DFT results

When the initial uptake of tricarbonyl(trimethylenemethane)ruthenium with no inhibitor on Si0.5Ge0.5(100)-(2×1), with one H on each dimer atom versus amorphous SiO2 with 4.1 OH per nm² (precursor at 10 Pa) is calculated with transition-state theory on optB88-vdW//r²SCAN+rVV10 (no better than guessing on published processes) (remark: r2SCAN+rVV10 missed its lab check on sticking probabilities; first steps on ideal surfaces, not a film's selectivity; one patch of a glass that a learned potential made; the limits are for a further step that takes 1 s or no time; the reference surface relaxed to a lower form; the slab has a lower form; this approach missed its lab check on selectivity; uptake on H-terminated SiGe is rough), the lower limit of [log10 R_uptake(H-terminated SiGe) − log10 R_uptake(SiO2)] at 250 °C is -7.6, the lower limit of [log10 R_uptake(H-terminated SiGe) − log10 R_uptake(SiO2)] at 350 °C is -6.1, the upper bound on log₁₀[r_uptake(H-terminated SiGe)/r_uptake(SiO2)] at T = 250 °C is -5.4 and the upper bound on log₁₀[r_uptake(H-terminated SiGe)/r_uptake(SiO2)] at T = 350 °C is -2.1.